{"formula": "monoclinic HfO2", "sg": "#14", "case": "copper–scandium complex (Cu_{i}–Sc_{Hf}), charge -1, spin 1/2, about C1 symmetry, nucleus: Hf with 7 O at 2.03 to 2.28 Å, 4.35 Å from the atom with the most spin", "xc": "PBEsol on HSE06 geometries", "remark": "this charge is never the stable one", "Voronoi spin population of the atom [electrons]": 0.023}